Simulation summary

Compound, Symmetry, System, Method, Remark, Average electron effective mass [mₑ]
ordered Cd0.5Hg0.25Zn0.25S, Cm, -, LDA, -, 0.08
SiCl4, I-43m, at 2 GPa, r²SCAN+D4, -, 0.89
strontium trisulfide, Aea2, -, GLLB-SC, -, 0.85
Sr2Lu2O5, P4/mmm, -, r²SCAN, -, 0.39
ordered PbSe0.5S0.5, P-4m2, -, SCAN+rVV10, -, 0.43
AuRhO2, R-3m, +5.4% shear strain between [1-100] and [0001], r²SCAN, doubtful, 0.53
Cs2KCrF6, Fm-3m, -, PBEsol, -, 2.45
ordered WSe1.25S0.75, Cm, -, rev-vdW-DF2, doubtful, 0.50
Ba2SnTe3, P-3m1, -, LDA, -, 0.24
Mg2PN3, Cmc21, -2.4% biaxial strain in the (100) plane, PBEsol, -, 0.41
Sr2AuAsO6, C2/m, -, r²SCAN, doubtful, 3.46
PbSrPBr, R3m, +1% [1-100] uniaxial strain, mBEEF, -, 0.31